First-principles data

r2SCAN predicts that Ge on Si's site at the 30° Shockley partial in Si in Fd-3m (Burgers vector 1/6⟨112⟩, line along ⟨110⟩, glide plane (111), core structure: glide set, with its core atoms paired along the line, one defect per 15.4 Å of line) (remark: this method missed its lab check) has a binding energy to the dislocation (positive if they attract, Fermi level 0.14 eV above the valence band) of 0.06 eV and a binding energy to the dislocation (positive if they attract, Fermi level 0.73 eV above the valence band) of 0.06 eV.
r2SCAN on PBEsol geometries gives substitutional Fe on the W site at the 1/2⟨111⟩ screw dislocation in W (wolfram) in No. 229 (1/2⟨111⟩ dislocation, line along ⟨111⟩, one defect every 8.2 Å along the dislocation) (remark: this method missed its lab check) a binding energy to the dislocation (positive if they attract) of 0.50 eV.
r2SCAN on RPBE geometries predicts that Ru_Ni at the 1/2⟨110⟩ edge dislocation in Ni (nickel) in No. 225 (b = 1/2⟨110⟩, line direction ⟨112⟩, slip plane (111), defect spacing of 8.7 Å along the line) (remark: this method missed its lab check) has a binding energy to the dislocation (positive if they attract) of 0.27 eV.
RPBE gives substitutional Ru solute on the Co site at the core of a basal-slip ⟨a⟩ edge dislocation in Co (cobalt metal) in No. 194 (b = 1/3⟨11-20⟩, line direction ⟨1-100⟩, slip plane (0001), one defect per 8.7 Å of dislocation line) (remark: the same calculation in r2SCAN missed its lab check in other metals) a binding energy to the dislocation (positive if they attract) of 0.19 eV.
dielectric-dependent r2SCAN hybrid on r2SCAN geometries predicts that Mo on Si's site at the Si core of the basal 90° Shockley partial in SiC in P63mc (4H polytype, Burgers vector 1/3⟨1-100⟩, line along ⟨11-20⟩, glide plane (0001), core structure: glide set, with the double-period reconstruction, one defect per 12.3 Å of line) (remark: the same calculation in r2SCAN missed its lab check in Si) has a binding energy to the dislocation (positive if they attract, charge 0) of 1.12 eV.
r2SCAN on PBEsol geometries gives Re on Cu's site at the 1/2⟨110⟩ edge dislocation in Cu in Fm-3m (Burgers vector 1/2⟨110⟩, line along ⟨112⟩, glide plane (111), one defect per 8.7 Å of line) (remark: this method missed its lab check) a binding energy to the dislocation (positive if they attract) of 0.11 eV.
r2SCAN gives zinc on the gallium sublattice at the As-core 30° Shockley partial dislocation in GaAs (gallium monoarsenide) in No. 216 (Burgers vector 1/6⟨112⟩, line along ⟨110⟩, glide plane (111), core structure: glide set, with its core atoms paired along the line, one defect per 16.0 Å of line) (remark: this method missed its lab check in Si; includes the potential of a charged line, which depends on the cell) a binding energy to the dislocation (positive if they attract, charge -1) of 0.35 eV.
dielectric-dependent r2SCAN hybrid on r2SCAN geometries predicts that substitutional Cr on the Ga site at a pure-screw threading dislocation (b = c) in GaN (gallium mononitride) in No. 186 (screw dislocation, b = [0001], line parallel to b, lowest-energy core configuration found, 1 defect per 10.4 Å of dislocation length) (remark: the same calculation in r2SCAN missed its lab check in Si) has a binding energy to the dislocation (positive if they attract, charge +1) of 1.12 eV.
r2SCAN gives O substituting for Te at an undissociated screw dislocation in CdTe (cadmium(II) telluride) in No. 216 (Burgers vector 1/2⟨110⟩, line along ⟨110⟩, core structure: shuffle set, in the middle of a six-membered ring, one defect per 18.5 Å of line) (remark: this method missed its lab check in Si) a binding energy to the dislocation (positive if they attract, Fermi level 0.12 eV above the valence band) of 0.56 eV and a binding energy to the dislocation (positive if they attract, Fermi level 1.07 eV above the valence band) of 0.56 eV.
PBEsol gives Ge_Ir at the 60° 1/2⟨110⟩ dislocation in Ir (iridium) in No. 225 (b = 1/2⟨110⟩, line direction ⟨110⟩, slip plane (111), defect spacing of 8.1 Å along the line) (remark: the same calculation in r2SCAN missed its lab check in other metals) a binding energy to the dislocation (positive if they attract) of 0.73 eV.
r2SCAN predicts that O on C's site at the 90° Shockley partial in C in Fd-3m (Burgers vector 1/6⟨112⟩, line along ⟨110⟩, glide plane (111), core structure: glide set, with the double-period reconstruction, one defect per 10.1 Å of line) (remark: this method missed its lab check in Si) has a binding energy to the dislocation (positive if they attract, charge 0) of 3.19 eV, a binding energy to the dislocation (positive if they attract, charge +1) of 2.37 eV and a binding energy to the dislocation (positive if they attract, charge -1) of 4.17 eV.
PBEsol gives He_i at the pure edge dislocation, b = (1/2)⟨111⟩, in Mo (molybdenum) in No. 229 (b = 1/2⟨111⟩, line direction ⟨112⟩, slip plane (110), defect spacing of 7.7 Å along the line) (remark: the same calculation in r2SCAN missed its lab check in other metals) a binding energy to the dislocation (positive if they attract) of 2.18 eV.
HSE06 on r2SCAN geometries gives substitutional Si on the Al site at a pure-screw threading dislocation (b = c) in AlN (aluminium nitride) in No. 186 (screw dislocation, b = [0001], line parallel to b, lowest-energy core configuration found, 1 defect per 10.0 Å of dislocation length) (remark: the same calculation in r2SCAN missed its lab check in Si) a binding energy to the dislocation (positive if they attract, charge +1) of 0.72 eV.
r2SCAN on PBEsol geometries predicts that Nb_Au at the 60° 1/2⟨110⟩ dislocation in Au (gold) in No. 225 (b = 1/2⟨110⟩, line direction ⟨110⟩, slip plane (111), defect spacing of 8.7 Å along the line) (remark: this method missed its lab check in other metals; only the best place tried, as it's hardly bound or is repelled) has a binding energy to the dislocation (positive if they attract) of -0.07 eV.
RPBE on PBEsol geometries gives Mg_Rh at the 60° 1/2⟨110⟩ dislocation in Rh (metallic rhodium) in No. 225 (b = 1/2⟨110⟩, line direction ⟨110⟩, slip plane (111), defect spacing of 8.0 Å along the line) (remark: the same calculation in r2SCAN missed its lab check in other metals) a binding energy to the dislocation (positive if they attract) of 0.46 eV.
r2SCAN gives interstitial Ge at the 90° Shockley partial in Ge in Fd-3m (Burgers vector 1/6⟨112⟩, line along ⟨110⟩, glide plane (111), core structure: glide set, with the double-period reconstruction, one defect per 16.1 Å of line) (remark: this method missed its lab check in Si) a binding energy to the dislocation (positive if they attract, charge 0) of 2.18 eV.